Calculated properties

Compound, Case, Method, Remark, Core-level Si 2p3/2 binding-energy shift (relative to Si bonded to C and 3 Cl in gaseous Si(nPr)Cl3) [eV], Initial-state part of the Si 2p3/2 shift (relative to Si bonded to C and 3 Cl in gaseous Si(nPr)Cl3) [eV], Final-state (screening) part of the Si 2p3/2 shift (relative to Si bonded to C and 3 Cl in gaseous Si(nPr)Cl3) [eV]
"hydroxylated α-cristobalite SiO₂(101) (single silanols, 4.9 OH/nm²)", "Si atom (in C3H7ClSi; bonded to C and Cl, and to O of the surface) of the adsorbed product of the step O-Si(nPr)Cl2* + H → O-Si(nPr)Cl* + HCl (earlier: Si(nPr)Cl3 binds at O-H and loses Cl as HCl), areal coverage of 0.61 per square nanometer", r2SCAN ΔSCF on r2SCAN+rVV10 geometries, not checked against measurements; the product may have lower forms, -1.20, -0.74, -0.46